First-principles data

formula, symmetry, method, calculated absorption threshold measured from the band-gap energy [eV], absorption threshold for vertical transitions at α = 10 μm⁻¹ [eV], direct absorption coefficient at 589 nm [per μm], ideal solar cell efficiency for a 0.5 μm thick absorber with direct absorption only [%]
Cs4AgI3, Cmmm, r²SCAN+rVV10 shifted to the HSE06 gap, 0.02, 2.73, 0.00, 9.1